Computed values

transition state of the gas-phase protolysis Ru(C2H5)Cp(CO)2 + CH3OH → Ru(CH3O)Cp(CO)2 + C2H6, on the singlet potential energy surface / ωB97X-D3(BJ) / length of the forming H–C bond: 1.30 Å / MBO of the forming H–C bond: 0.53
product-side complex in the gas-phase protolytic ligand exchange Ir(CH2CHCH2)(CO)3 + HCl → IrCl(CO)3 + CH3CHCH2, spin-zero state / ωB97X-D3(BJ) / H-C bond distance (bond that forms during the reaction): 1.10 Å / Mayer bond order (MBO) of the H–C bond created during the reaction: 0.97
product complex of the gas-phase protolysis Ru(EtCp)(dmpd) + CH3OH → Ru(CH3O)(EtCp) + Hdmpd, singlet; Hdmpd: 2,4-dimethyl-1,3-pentadiene, dmpd: 2,4-dimethylpentadienyl / ωB97X-D3(BJ) / H-C bond distance (bond that forms during the reaction): 1.10 Å / Mayer bond order (MBO) of the H–C bond created during the reaction: 0.95
gas-phase protonolysis TS for Rh(CH2CHCH2)3 + H2O2 → Rh(CH2CHCH2)2(OOH) + CH3CHCH2, on the singlet potential energy surface / ωB97X-D3(BJ) / length of the forming H–C bond: 1.37 Å / MBO of the forming H–C bond: 0.55
transition state of the gas-phase reaction Hf(CH3)2Cp2 + Si(OH)(OSiH3)3 → Hf(OSi(OSiH3)3)(CH3)Cp2 + CH4, singlet path; second reactant: a molecular model of a lone silanol; surface modeled: silica / ωB97X-D3(BJ) / length of the forming H–C bond: 1.59 Å / MBO of the forming H–C bond: 0.27
gas-phase protonolysis TS for Al(CH3)3 + HI → Al(CH3)2I + CH4, on the singlet potential energy surface / ωB97X-D3(BJ) / length of the forming H–C bond: 1.75 Å / MBO of the forming H–C bond: 0.16
transition state of the gas-phase protolysis InCp + HCOOH → In(HCOO) + CpH, on the singlet potential energy surface / ωB97X-D3(BJ) / length of the forming H–C bond: 1.40 Å / MBO of the forming H–C bond: 0.45
transition state of the gas-phase protolysis Mo(CH2CHCH2)Cp(CO)2 + N2H4 → Mo(NH2NH)Cp(CO)2 + CH3CHCH2, on the singlet potential energy surface / ωB97X-D3(BJ) / length of the forming H–C bond: 1.26 Å / MBO of the forming H–C bond: 0.68
transition state of the gas-phase protolysis Ir(EtCp)(cod) + CH3OH → Ir(CH3O)(cod) + EtCpH, singlet path; EtCpH: 1-ethylcyclopentadiene, cod: 1,5-cyclooctadiene / ωB97X-D3(BJ) / length of the forming H–C bond: 1.27 Å / MBO of the forming H–C bond: 0.61
gas-phase addition TS for OsO4 + CH4 → OsO2(CH3O)(OH), on the singlet potential energy surface / ωB97X-D3(BJ) / r(H–C) for the bond being broken: 1.40 Å / H–C Mayer BO (bond being broken): 0.49 / length of the forming H–O bond: 1.18 Å / MBO of the forming H–O bond: 0.51 / length of the forming C–O bond: 2.11 Å / MBO of the forming C–O bond: 0.36
the product complex of the gas-phase protolysis Rh(CH2CHCH2)3 + CH3CH(CH3)OH → Rh(CH3CH(CH3)O)(CH2CHCH2)2 + CH3CHCH2, singlet / ωB97X-D3(BJ) / H-C bond distance (bond that forms during the reaction): 1.10 Å / Mayer bond order (MBO) of the H–C bond created during the reaction: 0.94
transition state of the gas-phase silylation Ir(CH2CHCHCH2)Cp + SiH4 → Ir(CH2CHCHCH2)(SiH3) + CpH, singlet PES, step 2/2 / ωB97X-D3(BJ) / H-C bond distance (bond that forms during the reaction): 1.52 Å / Mayer bond order (MBO) of the H–C bond created during the reaction: 0.40